formula & symmetry & case & theory & remark & result & observed \\
\hline
vanadium selenide (VSe$_{2}$) & - & sheet, +1.5% biaxial strain in its plane & r2SCAN & not the ground state & calculated band gap 0.0 eV & - \\
InAl$_{2}$P$_{2}$As & No. 44 & on the lattice of GaAl2P2As & HSE06@PBE & - & calculated band gap 1.9 eV & - \\
manganese tantalum niobium oxide (MnTa$_{2}$NbO$_{8}$) & No. 44 & - & PET-OMat-S (machine-learned potential) & not the ground state & bulk modulus 189 GPa & - \\
Nb7MoN8 & Pmm2 & +0.8% biaxial strain in the (010) plane & r2SCAN & - & lattice constant a 2.983 Å; lattice constant b 11.13 Å; lattice constant c 5.160 Å; density 8.324 g/cm³; mean distance to the nearest neighbour 2.203 Å; shortest distance from N to its first shell of neighbours 2.185 Å & - \\
β-quartz SiO$_{2}$ & - & +0.5% uniaxial strain along [0001] & r2SCAN & - & lattice constant a 5.052 Å; lattice constant c 5.572 Å; density 2.431 g/cm³; mean distance to the nearest neighbour 1.609 Å; shortest distance from O to its first shell of neighbours 1.609 Å; longest distance from O to its first shell of neighbours 1.609 Å & unstrained SiO2 (β-quartz, P6222): a = 5.01, c = 5.446 Å, density 2.53 g/cm³ (high-temperature phase) \\
CoRhAl$_{2}$ intermetallic & No. 123 & at 12 GPa & PBEsol & - & magnetic moment 0.0 μB per atom & - \\
hafnium zirconium tin oxide (Hf$_{2}$ZrSnO$_{8}$) & No. 25 & - & RPBE & doubtful & hole mass (harmonic mean over directions) 1.492 m_e & - \\
copper aluminum chromium sulfide (CuAlCr$_{4}$S$_{8}$) & No. 216 & +0.5% biaxial strain in the (111) plane & PBE & - & magnetic moment 0.9 μB per atom & - \\